According to PBE+D3(BJ), TeSe5 in P1, no. 1 (remark: doubtful) has a computed largest spacing between adjacent energy levels near the Fermi level of 0.644 eV and a computed E_gap (HOMO-LUMO) of 0.644 eV.